Compound, System, Method, Remark, Bader charge of Ru (ground state) [e], "Bader charge of Ru (with the core hole, counting its charge) [e]"
(0001) surface of ruthenium with every fcc hollow occupied by one hydrogen atom, "surface Ru atom (bonded to 2 H and 9 Ru; level with the adsorbate-free surface's top heavy atom; one of 2 alike) beside reacted Mo(NMe2)4 (turned into C8H25MoN4 (with H from the slab, on Ru)), 0.99 nm⁻² coverage", r2SCAN on r2SCAN+rVV10 geometries, other products may be lower, 0.06, -0.24